compound	symmetry	functional	bulk modulus [GPa]	observed
orthorhombic titanium (Ti)	Cmcm, #63	r2SCAN	101	Ti (P63/mmc): bulk modulus = 107.3 GPa (300 K)